First-principles data

Q: What does r²SCAN give for Pt3Sb2 [Ibam]?
A: The ¹²¹Sb quadrupole coupling constant is 5.68 mm/s.